cubic NdNiO3 by DFT (PBE) -> mass per unit volume 7.636 g/cm3, average nearest-neighbour interatomic distance 2.054 Å, lattice parameter a 3.793 Å, mean bond length between the Ni site and its 6 nearest neighbours 1.897 Å